| crystal | theory | result |
|---|---|---|
| S-doped Mo Σ5(310) grain boundary (interstitial site 1, 3× cell) | PET-MAD (a learned potential) | segregation energy per point defect -2.56 eV; excess volume Vex 0.410 Å |
| Σ13(510) boundary of Rh with B segregated to both interstitial position 3 and the compact substitutional site | r²SCAN | segregation energy per point defect -1.04 eV; grain-boundary energy γGB 0.696 J/m²; excess volume Vex 0.528 Å; specific grain boundary resistance 0.4728 fΩ m² |
| Σ5(210) grain boundary in rhodium with silicon atoms occupying interstices 1 and 2 | PET-MAD (a learned potential) | segregation energy per point defect -0.915 eV; grain-boundary energy γGB -0.442 J/m²; excess volume Vex 1.61 Å |
| Σ5(210) Rh GB with O_i at site 1 | r²SCAN | segregation energy per point defect -1.47 eV; grain-boundary energy γGB 0.0203 J/m²; excess volume Vex 0.955 Å; specific grain boundary resistance 0.7677 fΩ m² |
| a Σ7(123) grain boundary in Ir with S in hole 1 and S in hole 2 | PET-MAD (a learned potential) | segregation energy per point defect -1.41 eV; excess volume Vex 1.51 Å |
| Σ11(332) Ir GB with Si inserted interstitially at position 1 | PET-MAD (a learned potential) | segregation energy per point defect -0.929 eV; excess volume Vex 0.497 Å |
| a Σ7 twist (0001) grain boundary in Ru with its tight atom taken out | PET-MAD (a learned potential) | segregation energy per point defect -0.718 eV; excess volume Vex 0.326 Å |
| Σ5(310) Cu GB with O_i at site 3 | PET-MAD (a learned potential) | segregation energy per point defect -1.10 eV; grain-boundary energy γGB 0.0736 J/m²; excess volume Vex 0.708 Å |